Simulation summary

| formula | symmetry | system | method | computed minimum direct band gap [eV] |
|---|---|---|---|---|
| LiCN | No. 62 | (1 1 0) surface, d_slab = 10.1 Å | HSE12 | 7.580 |